{"formula": "monolayer ZrS3 contacted by AuAl2(111)", "xc": "r2SCAN+rVV10 with HSE06 band edges", "remark": "the sheet didn't stay whole; this method failed a lab check: a barrier's change between two contacts, against spectra", "electron barrier [eV]": 0.339, "hole barrier [eV]": 1.68}
{"formula": "Al(100)/NdCuS2(011) Schottky contact", "xc": "r2SCAN+rVV10 with HSE06 band edges", "remark": "this method failed a lab check: a barrier's change between two metals on one substrate; 4f levels left out", "electron barrier [eV]": 0.608, "hole barrier [eV]": 1.46}
{"formula": "monolayer HfS2 contacted by V(110)", "xc": "r2SCAN+rVV10 with HSE06 band edges", "remark": "the sheet didn't stay whole; this method failed a lab check: a barrier's change between two contacts, against spectra", "electron barrier [eV]": 0.479, "hole barrier [eV]": 1.57}
{"formula": "Nb(110)/GaSe(0001) (P63/mmc) Schottky contact", "xc": "r2SCAN+rVV10 with HSE06 band edges", "remark": "this method failed a lab check: a barrier's change between two metals on one substrate", "electron barrier [eV]": 1.11, "hole barrier [eV]": 0.687}
{"formula": "Pm-3n Cr3Si(100) on P-4m2 AlInAs2(100) [zincblende (110)]", "xc": "r2SCAN+rVV10 with HSE06 band edges", "remark": "this method failed a lab check: a barrier's change between two metals on one substrate", "electron barrier [eV]": 0.660, "hole barrier [eV]": 0.738}
{"formula": "TiSi2(021) (Cmcm)/KDyS2(10-14) Schottky contact, fit 2", "xc": "r2SCAN+rVV10 with HSE06 band edges", "remark": "this method failed a lab check: a barrier's change between two metals on one substrate; 4f levels left out", "electron barrier [eV]": 1.07, "hole barrier [eV]": 2.09}
{"formula": "Fm-3m TaC(100) on I41/amd BaCu2O2(112)", "xc": "r2SCAN+rVV10 with HSE06 band edges", "remark": "this method failed a lab check: a barrier's change between two metals on one substrate", "electron barrier [eV]": 0.913, "hole barrier [eV]": 1.67}
{"formula": "NbIr3(100)/CaF2(111) Schottky contact, fit 3", "xc": "r2SCAN+rVV10 with HSE06 band edges", "remark": "this method failed a lab check: a barrier's change between two metals on one substrate", "electron barrier [eV]": 3.20, "hole barrier [eV]": 6.29}